Calculated properties

Au₂AgLa (No. 225)
functional: r2SCAN meta-GGA
theoretical electronic band gap: 0.0 eV

Zn₄Cu₂Sc₃ (No. 12)
functional: r2SCAN meta-GGA
ε2^inter(3 eV): 8.4
ε2^inter(5 eV): 9.8